Simulation summary

r²SCAN0 run on TaNb3As2Bi2 (Pmm2, no. 25), +4.5% uniaxial strain along [001] finished: computed band gap = 0.0 eV